{"formula": "ruthenium monoaluminide", "sg": "Pm-3m", "case": "under hydrostatic tension", "xc": "r²SCAN", "remark": "run without spin, though a magnetic state lies lower at the highest stress; past the first instability in r2SCAN", "Ru-Al bond length (most elongated bond) at an average linear strain of 12% [angstrom]": 2.891, "Ru-Al bond length (most elongated bond) at an average linear strain of 14% [angstrom]": 2.943, "Ru-Al bond length (most elongated bond) at an average linear strain of 16% [angstrom]": 2.995, "Ru-Al bond length (most elongated bond) at an average linear strain of 18% [angstrom]": 3.046, "Ru-Al bond length (most elongated bond) at an average linear strain of 20% [angstrom]": 3.098}